Calculated properties

r²SCAN predicts that Re on Si's site at the Frank partial of interstitial type in Si in Fd-3m (Burgers vector 1/3⟨111⟩, line along ⟨110⟩, fault plane (111), core structure: 5/7 ring, with every atom fourfold, one defect per 15.4 Å of line) has a distance from Re to its nearest atom (in the bulk, charge -1) of 2.34 Å and a Löwdin charge of Re (in the bulk, charge -1) of 0.06 e.